DFT results

formula	case	functional	remark	0/-1 CTL relative to the Si0.75Ge0.25 VBM [eV]
As on Si's site near the interface of SiO2 on Si0.75Ge0.25(001) strained to Si	1.2 Å into the amorphous SiO2 from interface 1, at a site bonded to 4 O	r2SCAN	one site in one model; includes a wider rearrangement of the stack; the defect moves or rebonds away from this site; the same calculation in HSE06 missed its lab check	0.18